Calculated properties

an O vacancy holding one H in amorphous InGaZnO4 of low density (4.75 g/cm³), charge +1, with H bonded to Zn at 1.73 Å, In at 1.87 Å, and 2.65 Å from the nearest O / DFT-r2SCAN (remark: a learned potential made the glass; this method's wavenumbers just missed their lab check) / highest harmonic wavenumber of H 1362 cm-1 / Bader charge of H -0.39 e